{"formula": "Mo5Si3 thermal ALD with alternating MoBr4 and SiH3CH3 pulses, MoBr4 first, on Si-terminated Mo5Si3(110)", "case": "doses: 10 Pa for 2 s then 100 Pa for 10 s, with 5 s purges", "xc": "a mean-field microkinetic model on RPBE//rev-vdW-DF2 (worse than guessing on published processes)", "remark": "this model missed its lab check; growth from the precursor alone may be false; some by-products' volatility is assumed; saturation is unsure, as dense layers rebuild the surface; no growth of Mo5Si3, with solid C favoured; that may be false, as this functional puts deposition too far uphill", "net Mo GPC at 100 °C [atoms/nm²]": 0.00, "net Si GPC at 100 °C [atoms/nm²]": 0.00, "net Mo GPC at 200 °C [atoms/nm²]": 0.00, "net Si GPC at 200 °C [atoms/nm²]": 0.011, "net Mo GPC at 300 °C [atoms/nm²]": 0.00, "net Si GPC at 300 °C [atoms/nm²]": 0.00}
{"formula": "thermal ALD of MoSi2 on Mo/Si-terminated tetragonal MoSi2(110) from MoH2Cp2, then SiH2I2", "case": "doses: 10 Pa for 2 s then 100 Pa for 10 s, with 5 s purges", "xc": "a mean-field microkinetic model on RPBE//rev-vdW-DF2 (worse than guessing on published processes)", "remark": "this model missed its lab check; the precursor already loosens a ligand as it lands; the model has no sink for the precursor's carbon, so any that stays limits growth; no growth of MoSi2, with solid C favoured; that may be false, as this functional puts deposition too far uphill", "net Mo GPC at 400 °C [atoms/nm²]": 0.00, "net Si GPC at 400 °C [atoms/nm²]": 0.00}
{"formula": "thermal ALD of Mo on Mo(111) from MoF6, then H2", "case": "doses: 10 Pa for 2 s then 100 Pa for 10 s, with 5 s purges", "xc": "a mean-field microkinetic model on rev-vdW-DF2 (worse than guessing on published processes)", "remark": "this model missed its lab check; saturation is unsure, as dense layers rebuild the surface; etching; that may be false, as this functional puts deposition too far uphill", "net Mo GPC at 100 °C [atoms/nm²]": -0.36, "net Mo GPC at 200 °C [atoms/nm²]": -3.6, "net Mo GPC at 300 °C [atoms/nm²]": -3.5, "net Mo GPC at 400 °C [atoms/nm²]": -5.2}